HISS gives zircon gadolinium vanadate a total magnetic moment per atom of 1.17 μB/atom.
HSE06 predicts that Ba2BiN6Sc [No. 123] (1 + 1 superlattice) has a calculated VBM–CBM gap of 0.00 eV.
PBEsol gives TaRhCuPt3 [R3m] a N(E) within ~0.4 eV of EF of 0.777 states/eV per atom.
r2SCAN+SOC predicts that BaCu6Si2Sr [No. 11] (2 + 2 superlattice) (remark: doubtful: it includes the strain energy of another functional's geometry) has a formation energy from the elements of -0.17 eV/atom.
PBEsol predicts that CoNiPt2 [No. 47] (4 + 4 superlattice) has a ρ of 16.38 g/cm3, a mean NN distance of 2.610 angstrom, an a of 2.666 angstrom, a lattice constant b of 3.622 angstrom, a c lattice constant of 21.33 angstrom and a mean separation ⟨d⟩ between nickel and its 12 closest neighbors of 2.632 angstrom.
r2SCAN predicts that WV4 [I4/m] has a calculated VBM–CBM gap of 0.00 eV.
LAK gives LaPt4 [I4/mmm] a reflectance (589 nm) of 55.17 %, an optical constant n at 589 nm of 3.309, an imaginary refractive index (589 nm) of 3.310, an optical constant n at 193 nm of 1.249 and an imaginary refractive index (193 nm) of 2.046.
HSE12s predicts that anti-Ruddlesden–Popper As2Ca4O has an average volume per atom of 22.7 A^3/atom.